First-principles data

crystal & case & method & remark & result \\
\hline
Si dangling bond (backed by three N) after Br addition, near the interface of Si₃N₄ on the polar faces of GaN & 1.0 Å deep in a-Si₃N₄ on N-face GaN (0001̄), interface 2 & HISS & one site in one model; the site was built around H, so may be tight; a lower structure may be missing; the defect moves or rebonds away from this site; not checked against measurements & reaction energy ΔE of passivation by atom exchange with Br₂ molecules, for a Fermi level in the middle of the GaN band gap (ΔE < 0 if exothermic) -0.65 eV; HBr-based passivation reaction energy with 1/2 H₂ by-product (negative if exothermic), Fermi energy at mid-gap of GaN -0.09 eV \\
complex of bromine with a Ge dangling bond (back-bonded to 2 Ge + 1 O) in the near-interface region of GeO₂ on Ge(001) & d_int = 0.8 Å (in Ge, from interface #1) & HISS & one site in one model; the site was built around H, so may be tight; a lower structure may be missing; not checked against measurements & energy change on passivation, with atoms exchanged with Br₂ molecules and the Fermi level at the centre of the germanium band gap (negative if energy is released) -0.89 eV; reaction energy for passivation by HBr with release of 1/2 H₂ (EF at Ge mid-gap, negative = exothermic) -0.32 eV \\